Simulation summary

| Compound | Symmetry | Method | Remark | Magnetic moment per atom [μ_B/atom] |
|---|---|---|---|---|
| monoclinic BaYBO₆C | P2₁/m | PBE | - | 0.0 |
| tetragonal Mn₂IrAu₂ intermetallic | I4/mmm | r2SCAN | - | 0.0 |
| hexagonal yttrium hydroxide | - | r2SCAN+rVV10 | - | 0.0 |
| ScFe2Ga | Fm-3m | PBE | - | 0.0 |
| hexagonal rubidium sulfide (RbS) | P-62m | r2SCAN+rVV10 | - | 0.0 |
| orthorhombic triuranium octaoxide | Cmmm | r2SCAN+U | - | 0.0 |
| trigonal PtKIO₆ | P312 | r2SCAN | - | 0.0 |
| cubic cesium calcium europium chloride (Cs₂CaEuCl₆) | Fm-3m | r2SCAN+rVV10 | the magnetic order is undecided | 0.7 |